{"compound": "monoclinic zirconium oxide", "space_group": "P2₁/c", "system": "Ca hopping between interstitial positions, path: the lowest for long-range travel within one plane, charge +2", "method": "PBEsol", "remark": "a rival form or path lies close; not checked against measurements", "lowest principal component of the activation elastic dipole tensor, transition state minus the orientation average of the ground state (positive if the crystal expands) [eV]": 3.8, "middle eigenvalue of ΔP = P_saddle − ⟨P_ground state⟩, with ⟨ ⟩ the average over orientations (positive for lattice expansion) [eV]": 4.3, "maximum eigenvalue of the elastic dipole difference P_saddle − ⟨Pgs⟩, with ⟨ ⟩ the average over orientations (positive = expansive) [eV]": 11.2}
{"compound": "α-quartz silicon dioxide", "system": "Ca hopping between interstitial positions, path: the lowest for long-range travel along one line, charge +2", "method": "PBEsol", "remark": "not checked against measurements", "lowest principal component of the activation elastic dipole tensor, transition state minus the orientation average of the ground state (positive if the crystal expands) [eV]": -2.8, "middle eigenvalue of ΔP = P_saddle − ⟨P_ground state⟩, with ⟨ ⟩ the average over orientations (positive for lattice expansion) [eV]": -0.6, "maximum eigenvalue of the elastic dipole difference P_saddle − ⟨Pgs⟩, with ⟨ ⟩ the average over orientations (positive = expansive) [eV]": 4.0}
{"compound": "CaF2-type nickel disilicide", "system": "Ge–vacancy pair moving on the Si sublattice, path: the lowest for long-range travel", "method": "PBEsol", "remark": "not checked against measurements", "lowest principal component of the activation elastic dipole tensor, transition state minus the orientation average of the ground state (positive if the crystal expands) [eV]": 0.9, "middle eigenvalue of ΔP = P_saddle − ⟨P_ground state⟩, with ⟨ ⟩ the average over orientations (positive for lattice expansion) [eV]": 1.9, "maximum eigenvalue of the elastic dipole difference P_saddle − ⟨Pgs⟩, with ⟨ ⟩ the average over orientations (positive = expansive) [eV]": 4.4}
{"compound": "silicon (Si)", "system": "H hopping between interstitial positions, path: the lowest for long-range travel, charge +1", "method": "r2SCAN", "remark": "this method missed its lab check", "lowest principal component of the activation elastic dipole tensor, transition state minus the orientation average of the ground state (positive if the crystal expands) [eV]": -4.0, "middle eigenvalue of ΔP = P_saddle − ⟨P_ground state⟩, with ⟨ ⟩ the average over orientations (positive for lattice expansion) [eV]": -3.6, "maximum eigenvalue of the elastic dipole difference P_saddle − ⟨Pgs⟩, with ⟨ ⟩ the average over orientations (positive = expansive) [eV]": -1.8}
{"compound": "gold (Au)", "system": "Cu–vacancy pair moving on the Au sublattice, path: the lowest for long-range travel", "method": "r2SCAN", "remark": "a rival form or path lies close; the same calculation in PBEsol missed its lab check", "lowest principal component of the activation elastic dipole tensor, transition state minus the orientation average of the ground state (positive if the crystal expands) [eV]": 1.3, "middle eigenvalue of ΔP = P_saddle − ⟨P_ground state⟩, with ⟨ ⟩ the average over orientations (positive for lattice expansion) [eV]": 2.1, "maximum eigenvalue of the elastic dipole difference P_saddle − ⟨Pgs⟩, with ⟨ ⟩ the average over orientations (positive = expansive) [eV]": 4.9}
{"compound": "monoclinic hafnium dioxide", "system": "Ru hopping between interstitial positions, path: the lowest for long-range travel within one plane, charge +1", "method": "r2SCAN", "remark": "the supercell may bias an open shell's anisotropy; not checked against measurements", "lowest principal component of the activation elastic dipole tensor, transition state minus the orientation average of the ground state (positive if the crystal expands) [eV]": -2.5, "middle eigenvalue of ΔP = P_saddle − ⟨P_ground state⟩, with ⟨ ⟩ the average over orientations (positive for lattice expansion) [eV]": 15.2, "maximum eigenvalue of the elastic dipole difference P_saddle − ⟨Pgs⟩, with ⟨ ⟩ the average over orientations (positive = expansive) [eV]": 29.1}
{"compound": "tetragonal rutile stannic oxide", "system": "Mg hopping between interstitial positions, path: the lowest for long-range travel along one line, charge +2", "method": "r2SCAN", "remark": "not checked against measurements", "lowest principal component of the activation elastic dipole tensor, transition state minus the orientation average of the ground state (positive if the crystal expands) [eV]": 2.5, "middle eigenvalue of ΔP = P_saddle − ⟨P_ground state⟩, with ⟨ ⟩ the average over orientations (positive for lattice expansion) [eV]": 2.5, "maximum eigenvalue of the elastic dipole difference P_saddle − ⟨Pgs⟩, with ⟨ ⟩ the average over orientations (positive = expansive) [eV]": 2.6}
{"compound": "4H-silicon carbide", "system": "Li hopping between interstitial positions, path: the lowest for long-range travel within one plane, charge +1", "method": "r2SCAN", "remark": "a rival form or path lies close; not checked against measurements", "lowest principal component of the activation elastic dipole tensor, transition state minus the orientation average of the ground state (positive if the crystal expands) [eV]": -3.1, "middle eigenvalue of ΔP = P_saddle − ⟨P_ground state⟩, with ⟨ ⟩ the average over orientations (positive for lattice expansion) [eV]": 4.5, "maximum eigenvalue of the elastic dipole difference P_saddle − ⟨Pgs⟩, with ⟨ ⟩ the average over orientations (positive = expansive) [eV]": 5.4}
{"compound": "germanium (Ge)", "system": "Ru hopping between interstitial positions, path: the lowest for long-range travel, charge 0", "method": "DD-r2SCAN", "remark": "the same calculation in r2SCAN missed its lab check", "lowest principal component of the activation elastic dipole tensor, transition state minus the orientation average of the ground state (positive if the crystal expands) [eV]": 1.8, "middle eigenvalue of ΔP = P_saddle − ⟨P_ground state⟩, with ⟨ ⟩ the average over orientations (positive for lattice expansion) [eV]": 2.9, "maximum eigenvalue of the elastic dipole difference P_saddle − ⟨Pgs⟩, with ⟨ ⟩ the average over orientations (positive = expansive) [eV]": 5.8}
{"compound": "tungsten (W)", "system": "Al–vacancy pair moving on the W sublattice, path: the lowest for long-range travel", "method": "RPBE", "remark": "the same calculation in PBEsol missed its lab check", "lowest principal component of the activation elastic dipole tensor, transition state minus the orientation average of the ground state (positive if the crystal expands) [eV]": -3.5, "middle eigenvalue of ΔP = P_saddle − ⟨P_ground state⟩, with ⟨ ⟩ the average over orientations (positive for lattice expansion) [eV]": 3.4, "maximum eigenvalue of the elastic dipole difference P_saddle − ⟨Pgs⟩, with ⟨ ⟩ the average over orientations (positive = expansive) [eV]": 5.5}
{"compound": "alpha-Ti", "space_group": "P63/mmc", "system": "H migration by the interstitial mechanism, path: the lowest for long-range travel", "method": "RPBE", "remark": "a rival form or path lies close; the same calculation in PBEsol missed its lab check", "lowest principal component of the activation elastic dipole tensor, transition state minus the orientation average of the ground state (positive if the crystal expands) [eV]": 0.3, "middle eigenvalue of ΔP = P_saddle − ⟨P_ground state⟩, with ⟨ ⟩ the average over orientations (positive for lattice expansion) [eV]": 1.7, "maximum eigenvalue of the elastic dipole difference P_saddle − ⟨Pgs⟩, with ⟨ ⟩ the average over orientations (positive = expansive) [eV]": 2.4}
{"compound": "Cu", "space_group": "Fm-3m", "system": "Ag migration by the vacancy mechanism, path: the lowest for long-range travel, on Cu's site, paired with a vacancy of Cu", "method": "RPBE", "remark": "the same calculation in PBEsol missed its lab check", "lowest principal component of the activation elastic dipole tensor, transition state minus the orientation average of the ground state (positive if the crystal expands) [eV]": -1.0, "middle eigenvalue of ΔP = P_saddle − ⟨P_ground state⟩, with ⟨ ⟩ the average over orientations (positive for lattice expansion) [eV]": 0.2, "maximum eigenvalue of the elastic dipole difference P_saddle − ⟨Pgs⟩, with ⟨ ⟩ the average over orientations (positive = expansive) [eV]": 5.2}
{"compound": "aluminum nitride (AlN)", "system": "O–vacancy pair moving on the N sublattice, path: the lowest for long-range travel within one plane, charge +2", "method": "r2SCAN", "remark": "the pair may not be bound; a rival form or path lies close; a doubtful electronic state; not checked against measurements", "lowest principal component of the activation elastic dipole tensor, transition state minus the orientation average of the ground state (positive if the crystal expands) [eV]": -4.1, "middle eigenvalue of ΔP = P_saddle − ⟨P_ground state⟩, with ⟨ ⟩ the average over orientations (positive for lattice expansion) [eV]": 1.1, "maximum eigenvalue of the elastic dipole difference P_saddle − ⟨Pgs⟩, with ⟨ ⟩ the average over orientations (positive = expansive) [eV]": 11.9}
{"compound": "fluorite-type cobalt disilicide", "system": "Pd–vacancy pair moving on the Co sublattice, path: the lowest for long-range travel", "method": "r2SCAN", "remark": "not checked against measurements", "lowest principal component of the activation elastic dipole tensor, transition state minus the orientation average of the ground state (positive if the crystal expands) [eV]": -2.9, "middle eigenvalue of ΔP = P_saddle − ⟨P_ground state⟩, with ⟨ ⟩ the average over orientations (positive for lattice expansion) [eV]": 2.8, "maximum eigenvalue of the elastic dipole difference P_saddle − ⟨Pgs⟩, with ⟨ ⟩ the average over orientations (positive = expansive) [eV]": 9.1}
{"compound": "rutile germanium oxide", "system": "Ga hopping between interstitial positions, path: the lowest for long-range travel along one line, charge +3", "method": "HSE06", "remark": "a rival form or path lies close; not checked against measurements", "lowest principal component of the activation elastic dipole tensor, transition state minus the orientation average of the ground state (positive if the crystal expands) [eV]": -10.8, "middle eigenvalue of ΔP = P_saddle − ⟨P_ground state⟩, with ⟨ ⟩ the average over orientations (positive for lattice expansion) [eV]": 1.3, "maximum eigenvalue of the elastic dipole difference P_saddle − ⟨Pgs⟩, with ⟨ ⟩ the average over orientations (positive = expansive) [eV]": 1.3}
{"compound": "β-silicon nitride", "system": "S–vacancy pair moving on the N sublattice, path: the lowest for long-range travel, charge +2", "method": "r2SCAN", "remark": "a rival form or path lies close; not checked against measurements", "lowest principal component of the activation elastic dipole tensor, transition state minus the orientation average of the ground state (positive if the crystal expands) [eV]": -12.9, "middle eigenvalue of ΔP = P_saddle − ⟨P_ground state⟩, with ⟨ ⟩ the average over orientations (positive for lattice expansion) [eV]": -6.8, "maximum eigenvalue of the elastic dipole difference P_saddle − ⟨Pgs⟩, with ⟨ ⟩ the average over orientations (positive = expansive) [eV]": 30.3}